Within RPBE//r2SCAN+rVV10, the reaction Al(py)* + pyridine(g) → Al(py)2* (py = pyridine) at a top Al atom (originally bonded to 5 F) on amorphous AlF3 (1.39 nm² cell) (remark: not checked against measurements; a state may be metastable; one site of one small amorphous model) is found to have a ΔE of ligand uptake of -0.74 eV.

Within rev-vdW-DF2, the decomposition of CH3CHCHC* into CH2CHCHC* and H* over Si/Ti-terminated TiSi2(131) in the C54 phase (lattice constants ordered a < b < c) is found to have a breaking C-H bond distance at the TS of 1.70 Å, an imaginary frequency of the transition state (magnitude, rigid slab) of 857 cm-1, a net atomic Bader charges summed over the adsorbate in the transition state of -2.11 e and a ΔE_ZPE‡ for the forward reaction of -0.13 eV.